DFT results

According to rev-vdW-DF2, scission of surface-bound CHCHCCHC into surface-bound CHCCHC and CH on Rh(100) has a C-C distance in the transition state (breaking bond) of 1.71 Å, a magnitude of the transition state's imaginary frequency (rigid slab) of 383 cm-1, a net Bader charge on the adsorbate in the transition state of -0.93 e and a zero-point correction to the forward barrier of -0.12 eV. According to RPBE, Sn diffusion along the Σ11 (113)[1-10] symmetric tilt grain boundary in fcc Ir (remark: the same calculation in r2SCAN missed its lab check) has an activation energy including any defect formation (along [1-10]) of 2.37 eV, an activation energy including any defect formation (along [33-2]) of 3.27 eV, an activation energy in the easiest direction minus the bulk's of -1.25 eV and an activation energy in the easiest direction minus the bulk's, plus the segregation energy of -1.68 eV. According to r2SCAN molecular dynamics, the recoil ejection of F from the surface of clean Al(111) surface after addition of 3.6 F/nm² (kick along the outward normal to the F atom, which has 1 F-Al bond to the surface and is outermost, 0.83 nm² cell at 0 K) (remark: this method missed its lab check on differences between elements' cohesive energies; the fragment may still share charge with the slab where its flight was stopped) has a threshold recoil energy of 7.71 eV and a ratio of the threshold recoil energy to the frozen-atom removal energy of 1.18. According to HSE06 on r2SCAN geometries, an O atom (bonded to 3 In; to 4 In without the defect; 3.64 Å from the defect) at an O vacancy with one H 2.5 Å away (charge -1; as H on metal; the missing O was bonded to 3 In; the metals nearest to the vacant site are In at 1.7 Å, In at 2.0 Å, In at 2.5 Å, In at 3.3 Å and In at 4.0 Å) in In2O3 with an amorphous structure (remark: such values missed their lab check; a learned potential made the glass; it may ionize in a larger cell; metals trap two of the electrons, and in HSE06 such forms are almost never as stable as charge +1; the sign means little, as η is near 1) has a quadrupole coupling C_Q of ¹⁷O of 3.89 MHz. According to r2SCAN+rVV10, a silicon dangling bond back-bonded to three oxygen atoms near the interface of SiO2 with Si0.75Ge0.25(110) coherently strained to Si (4.3 Å into the amorphous SiO2 from interface 2, total charge 0, reaction: Si-Cl + H2O → Si-OH + HCl) (remark: one path at one site in one model; an end point may not be fully relaxed; not checked against measurements) has an energy of the initial state relative to the neutral passivated site alone and H2O in the gas of -0.36 eV, an energy of the transition state relative to the neutral passivated site alone and H2O in the gas of 0.62 eV and an energy of the final state relative to the neutral passivated site alone and H2O in the gas of 0.11 eV. At the r2SCAN+rVV10 level, the band of the Si-O stretch of OH bonded to Si (mixed with the bend of OH bonded to Si; the lower in wavenumber of 2 such; one mode per cell) at the reacting site after the step O-H* + Ru(EtCp)(dmpd) → O-Ru(dmpd)* + EtCpH (dmpd = 2,4-dimethylpentadienyl) on Q³ α-cristobalite SiO2(101) surface (4.9 SiOH nm⁻²) (1.6 nm² cell) (remark: not checked against measurements; the product may have lower forms) shows an infrared intensity (per cell, field normal to the surface) of 100 km/mol. At the PBE0-D3(BJ)/SMD//B3LYP-D4 with no outer waters level, the aqueous conversion of [Zr(C4H2O4)(OH)2(H2O)2] (distorted octahedral, singlet, ligand bound by 2 carboxyl O) to [Zr(C4H2O4)(OH)2(H2O)3] (capped trigonal prismatic, singlet, ligand bound by 2 carboxyl O) (balanced by liquid water; ligand, in any protonation state: maleate) (remark: not checked against measurements) shows a standard Gibbs energy change at 25 °C of 23.2 kJ/mol. According to PBEsol on r2SCAN+rVV10 geometries, a perovskite BaTiO3 supercell of 8 formula units with 1 Ba replaced by La and another 1 by Li (lowest arrangement found, stress-free, space group P4mm, pseudocubic axes a ≤ b ≤ c) (remark: not checked against measurements) has a mean Born effective charge of O along a of -3.22 e, a mean Born effective charge of O along b of -3.22 e and a mean Born effective charge of O along c of -2.77 e. According to harmonic transition-state theory on r2SCAN+rVV10//rev-vdW-DF2, the reaction HCN* → CN* + H* on Si-terminated HfSi(210) (axes b < c < a) (remark: the same calculation in rev-vdW-DF2 missed its lab check on barriers) has a log10 of the forward rate constant in s⁻¹ (200 °C) of 4.7, a log10 of the forward rate constant in s⁻¹ (300 °C) of 6.3, a log10 of the forward rate constant in s⁻¹ (400 °C) of 7.4, a log10 of the backward rate constant in s⁻¹ (300 °C, per site at unit coverages) of 7.3 and a log10 of the reaction probability per collision from the gas (300 °C) of 0.0. At the r2SCAN+rVV10 level, (111)-oriented polar orthorhombic Hf0.5Zr0.5O2 (space group Pca2_1) between short-circuited (0001)-oriented ruthenium electrodes (6 cation planes thick, ordered alloy, hcp Ru strained to fit the film, abrupt single-domain model, polarization counted from cubic fluorite, with Hf in place of all the outermost cations at its top interface, polarized away from the top interface, planes counted from the interface that the polarization points away from) (remark: not checked against measurements) shows an out-of-plane polar cation-anion offset in cation plane 1 of 0.16 Å, an out-of-plane polar cation-anion offset in cation plane 2 of 0.19 Å, an out-of-plane polar cation-anion offset in cation plane 3 of 0.18 Å, an out-of-plane polar cation-anion offset in cation plane 4 of 0.18 Å, an out-of-plane polar cation-anion offset in cation plane 5 of 0.18 Å and an out-of-plane polar cation-anion offset in cation plane 6 of 0.23 Å. At the r2SCAN on r2SCAN+rVV10 geometries level, intact adsorbed PH3 on AlN(0001) slab with three F adatoms per four first-layer Al atoms (coverage 1.00 per nm²) (remark: the slab has an unscreened polarization field; a bond of the surface opens) shows a shift of the vacuum level by the adsorbate (relative to the adsorbate-free surface) of 0.07 eV. At the r2SCAN-D4//ωB97X-D3(BJ) level, the homogeneous gas-phase protolytic reaction between SiF4 and HBr producing SiBrF3 and HF (remark: the same calculation in ωB97M-V missed its lab check on activation energies) shows an activation enthalpy at 298 K (from separated reactants, singlet path) of 144.9 kJ/mol. According to harmonic transition-state theory on r2SCAN+rVV10//rev-vdW-DF2, the reaction Mo(C6H6)2* → Mo(C6H6)* + C6H6* on Si-terminated tetragonal MoSi2(112) precovered with 19.4 Mo per nm² (1.65 nm² cell) (remark: the same calculation in rev-vdW-DF2 missed its lab check on clean surfaces' barriers; the surface itself rearranges; an adsorbed state may be short-lived; the barrier may be far too high, as the path may not begin at the reactant's lowest pose; only an estimate, as no saddle converged; may be too fast, as any rise to the separated fragments isn't counted) has a log10 of the forward rate constant in s⁻¹ (200 °C) of -7.3, a log10 of the forward rate constant in s⁻¹ (300 °C) of -3.8 and a log10 of the forward rate constant in s⁻¹ (400 °C) of -1.3. At the r2SCAN ΔSCF on r2SCAN+rVV10 geometries level, an F atom (in F5W; bonded to W; F-W 1.88 Å) of the adsorbed product of the step WF6 → WF5* + F* on bare GaN(10-10) (coverage 1.01 per nm²) (remark: its lab check passed, but had no case like this; the product may have lower forms; less sure, as electrons probably drifted into a level that the hole pulls down) shows a core-level F 1s binding energy (from the vacuum level of the adsorbate-free surface, calibrated to one measured line) of 689.50 eV. According to DD-r2SCAN, Pb on Zr's site in monoclinic ZrO2 (space group P21/c) (net spin 0 μB at charge 0 and 1 μB at charge -1) (remark: one charge is never the lowest (negative U); such values missed their lab check) has a relaxation energy (charge 0, from the geometry of charge -1) of 1.18 eV, a Huang Rhys factor (charge 0, from the geometry of charge -1) of 20, an effective phonon energy (charge 0, along the 0/-1 configuration coordinate) of 54 meV, a relaxation energy (charge -1, from the geometry of charge 0) of 1.19 eV, a Huang Rhys factor (charge -1, from the geometry of charge 0) of 22 and an effective phonon energy (charge -1, along the 0/-1 configuration coordinate) of 50 meV. At the HISS level, an O vacancy close to the o-Hf0.5Zr0.5O2(100)/a-Al2O3 heterointerface (5.9 Å into the orthorhombic Hf0.5Zr0.5O2 from interface 1, total charge 0, reaction: among the atoms of the O vacancy + H2, a step that breaks Zr-H and Hf-H and forms Hf-H) (remark: one path at one site in one model; a more direct path may be much lower; a doubtful saddle; no saddle lies above both ends; not checked against measurements) shows a reverse barrier of 0.89 eV. At the PBEsol on r2SCAN geometries level, Mo migration by the vacancy mechanism in TiAl3 (space group I4/mmm) (starting from Mo on Al's site and a vacancy of Al, whose lowest pair has Mo moved to Ti's site) (remark: the same calculation in r2SCAN missed its lab check; a lower, disordered structure isn't counted; an upper bound) shows an activation energy of diffusion at a fixed vacancy concentration of 0.84 eV. According to r2SCAN+rVV10, hexafluoroacetylacetone (enol) adsorbed on aminated monoclinic HfO2(001), with 3.8 bridging NH2 and 3.8 bridging OH per nm² (coverage 0.95 per nm², intact) (remark: the surface is metastable, as it has a lower form; at best metastable, as a reacted form is lower in r2SCAN+rVV10; a bond of the surface opens) has a net Bader charge on the adsorbate of -0.43 e and a vacuum level shift on adsorption of 1.09 eV. At the DD-r2SCAN level, In on Si's site next to interstitial Ni in diamond cubic Si (space group Fd-3m) (net spin 1 μB at charge 0 and 0 μB at charge -1, in a metastable form at charge -1) (remark: such barriers missed their lab check, and real ones can be far lower) shows a classical capture barrier from the configuration-coordinate curves (electron capture at charge 0) of 0.62 eV, a Marcus capture barrier (electron capture at charge 0) of 0.35 eV and a Marcus capture barrier (hole capture at charge -1) of 1.17 eV. At the r2SCAN with a full core hole level, an O atom (neighbours Ga at 1.89 Å (which has 5 O), In at 2.11 Å (5 O), In at 2.27 Å (6 O), In at 2.40 Å (6 O)) in amorphous In-Ga oxide (In:Ga = 2:1) (defect-free, quenched sample 8, 1 eV broadening, energy scale calibrated to ZnO's measured peak) (remark: such values missed their lab check; a learned potential made the glass) shows an onset of the O K-edge absorption (where the cross-section reaches 0.25 Mb) of 531.91 eV, a centroid of the O K-edge absorption (over 528 to 548 eV) of 538.50 eV, a peak energy of the O K-edge absorption (1st of 3 peaks) of 534.8 eV, a peak energy of the O K-edge absorption (2nd of 3 peaks) of 536.9 eV and a peak energy of the O K-edge absorption (3rd of 3 peaks) of 538.8 eV. According to harmonic transition-state theory on RPBE//rev-vdW-DF2, CH3CH(CH3)NC(CH2)NC(CH3)CH3* → CH3CH(CH3)NC(CH2)NC(CH2)CH3* + H* on η2-CuAl(001) (Al/Cu-terminated, axis convention b < c < a) (remark: the barrier may be far too high, as the path may not begin at the reactant's lowest pose) has a log10 of the forward rate constant in s⁻¹ (200 °C) of 6.1, a log10 of the forward rate constant in s⁻¹ (300 °C) of 7.4, a log10 of the forward rate constant in s⁻¹ (400 °C) of 8.2 and a log10 of the backward rate constant in s⁻¹ (300 °C, per site at unit coverages) of 3.0. According to HSE, interstitial H near the interface of amorphous SiO2 on β-Ga2O3(-201) (1.6 Å into the amorphous SiO2 from interface 2, bonded to 1 O at charge +1, bonded to 1 Ga at charge -1) (remark: one site in one model; its depth differs with its charge; this method missed its lab check; includes rebonding) has a mass-weighted displacement ΔQ between the charge states (+1/-1) of 7.9 amu^½ Å. According to r2SCAN+rVV10 + transition-state theory with a kT/h prefactor, an O vacancy near the interface of amorphous SiO2 on monolayer MoS2 (3.2 Å into the amorphous SiO2 from interface 1, total charge +1, reaction: Si-H-Si → Si-Si + H on a nearby anion) (remark: one path at one site in one model; the products have a lower arrangement; not checked against measurements) has a log10 of the zero-point-corrected reverse rate per second (at 125 °C) of -6.8 and a log10 of the zero-point-corrected reverse rate per second (at 400 °C) of 1.5. According to rev-vdW-DF2 on r2SCAN+rVV10 geometries, the reaction Si-O + HCl → Si-Cl + H-O of one molecule with one Si-O bond in Si44O66 model of amorphous SiOₓ with x = 1.5 (at one 1.63 Å bond picked as typical, with the attacked Si bonded to 3 O and 1 Si, and the leaving O to 2 Si at an angle of 146° to the bond) (remark: the same calculation in r2SCAN+rVV10 missed its lab check on reaction energies; the glass is a bond-switching model; the attacked bond doesn't fully break) has a reaction energy (from the free gas and the empty glass, negative if favourable) of 1.03 eV.